| Crystal | Space group | Theory | Remark | ΔH_mix relative to BiSb3Se6 (Cm) and BiSb3S6 (Cm) [meV per atom] |
|---|---|---|---|---|
| Bi2Sb6SeS11 | Pm | LDA | doubtful: it includes the strain energy of another functional's geometry | -2.775 |